Calculated properties

* Cr2CN [P4/mmm]: GGA-PBE (remark: not the ground state; without LO-TO splitting) ω_max(Γ) 556 1/cm
* Ga2B2N3P [Cm]: PET-MAD-S 1.6 (machine-learned potential) (remark: without LO-TO splitting) ω_max(Γ) 983 1/cm